{"formula": "As2Ga2NSb", "sg": "P3m1, #156", "xc": "r2SCAN", "remark": "doubtful: the result may have an error that comes from the set-up or the analysis", "avg. 1NN shell distance (Sb site) [angstrom]": 2.995}